First-principles data

1. monoclinic In4TeSe2S (No. 8), under biaxial strain of -4.5% in the (100) plane: r2SCAN+D3(BJ) total energy per atom referenced to zero strain 34.78 meV per atom, ⟨σ∥⟩ (tension positive) -4.331 GPa
2. ilmenite-type magnesium metagermanate (No. 148), -3% axial strain along [0001] at fixed cross-section: mBEEF (remark: doubtful: the differences between the cells may be largely numerical noise or rounding) total energy per atom referenced to zero strain 9.221 meV per atom, σ (uniaxial, tension positive) -10.08 GPa
3. wurtzite ZnSe (P63mc), +2% biaxial strain in the (11-20) plane, other dimensions held: Stillinger-Weber (force field) total energy per atom referenced to zero strain 8.318 meV per atom, ⟨σ∥⟩ (tension positive) 2.913 GPa
4. AuIn2 (Fm-3m), +1% biaxial strain in the (110) plane, other dimensions held: MACE-MPA-0 (machine-learned potential) total energy per atom referenced to zero strain 1.728 meV per atom, ⟨σ∥⟩ (tension positive) 1.079 GPa
5. cubic AcSCl (No. 216), under biaxial strain of +0.5% in the (111) plane: DFT (r2SCAN) total energy per atom referenced to zero strain 0.333 meV per atom, ⟨σ∥⟩ (tension positive) 0.364 GPa
6. monoclinic RbKSb2S4 (No. 5), under biaxial strain of +0.8% in the (001) plane: DFT (PBEsol) total energy per atom referenced to zero strain 0.356 meV per atom, ⟨σ∥⟩ (tension positive) 0.229 GPa
7. trigonal Rb2LiIrBr6 (No. 164), under biaxial strain of -2.4% in the (11-20) plane: PET-OMat-S (machine-learned potential) total energy per atom referenced to zero strain 2.368 meV per atom, ⟨σ∥⟩ (tension positive) -0.513 GPa
8. trigonal MgCdZnO3 (No. 164), -3% [0001] uniaxial strain: MACE-MPA-0 (machine-learned potential) total energy per atom referenced to zero strain 6.443 meV per atom, σ (uniaxial, tension positive) -6.059 GPa
9. monoclinic MgZn5S2Se4 (No. 8), -0.5% [001] uniaxial strain: DFT (PBEsol) total energy per atom referenced to zero strain 0.170 meV per atom, σ (uniaxial, tension positive) -0.498 GPa
10. Zr3GeO8 (I-42m), +2% biaxial strain in the (110) plane: rigid-ion Morse (force field) total energy per atom referenced to zero strain 8.201 meV per atom, ⟨σ∥⟩ (tension positive) 5.575 GPa
11. AgSn2 (Fm-3m), -0.8% biaxial strain in the (111) plane: PET-OMAD-S (machine-learned potential) total energy per atom referenced to zero strain -0.187 meV per atom, ⟨σ∥⟩ (tension positive) 0.070 GPa
12. MgZnO2 (R-3m), +0.8% uniaxial strain along [0001]: DFT-LDA total energy per atom referenced to zero strain 0.551 meV per atom, σ (uniaxial, tension positive) 2.427 GPa
13. hexagonal Ga4Se3S (No. 186), under biaxial strain of +1.2% in the (0001) plane: r2SCAN+D3(BJ) total energy per atom referenced to zero strain 2.710 meV per atom, ⟨σ∥⟩ (tension positive) 1.490 GPa
14. orthorhombic indium niobate (InNbO4) (No. 30), under biaxial strain of +1.2% in the (001) plane: DFT (r2SCAN) total energy per atom referenced to zero strain 3.227 meV per atom, ⟨σ∥⟩ (tension positive) 3.528 GPa
15. SrAl4S7 (C2/c), +1% uniaxial strain along [010]: DFT (r2SCAN) total energy per atom referenced to zero strain 0.456 meV per atom, σ (uniaxial, tension positive) 0.602 GPa
16. AlBN2 (Pm), -1.5% biaxial strain in the (100) plane: rev-vdW-DF2 total energy per atom referenced to zero strain 4.218 meV per atom, ⟨σ∥⟩ (tension positive) -4.771 GPa
17. cubic boron nitride (BN) (No. 216), +2% [001] uniaxial strain: non-SCC DFTB (tight binding) total energy per atom referenced to zero strain 4.830 meV per atom, σ (uniaxial, tension positive) 12.11 GPa
18. 1T-HfSe2 (P-3m1), +1.6% uniaxial strain along [1-100]: r2SCAN+D3(BJ) total energy per atom referenced to zero strain 2.353 meV per atom, σ (uniaxial, tension positive) 1.864 GPa
19. tetragonal Zn2Cu (No. 129), -3.6% biaxial strain in (001), no Poisson relaxation: PET-OMat-S (machine-learned potential) total energy per atom referenced to zero strain 22.89 meV per atom, ⟨σ∥⟩ (tension positive) -7.976 GPa
20. wurtzite CdS (P63mc), +0.5% uniaxial strain along [1-100]: DFT (PBEsol) total energy per atom referenced to zero strain 0.091 meV per atom, σ (uniaxial, tension positive) 0.246 GPa
21. rhombohedral ScAlN2 (No. 166), under biaxial strain of +3% in the (0001) plane: r2SCAN-L total energy per atom referenced to zero strain 28.56 meV per atom, ⟨σ∥⟩ (tension positive) 15.38 GPa
22. rhombohedral Al5P2AsSb2 (No. 160), under biaxial strain of -2% in the (0001) plane: PET-OMat-S (machine-learned potential) total energy per atom referenced to zero strain 8.087 meV per atom, ⟨σ∥⟩ (tension positive) -2.663 GPa
23. In3Ga2P2Sb3 (R3m), -1% uniaxial strain along [0001]: SevenNet-l3i5 (machine-learned potential) total energy per atom referenced to zero strain 0.565 meV per atom, σ (uniaxial, tension positive) -0.605 GPa
24. two-layer pseudowollastonite (calcium metasilicate), -1.2% [001] uniaxial strain: rigid-ion Morse (force field) total energy per atom referenced to zero strain 0.438 meV per atom, σ (uniaxial, tension positive) -0.818 GPa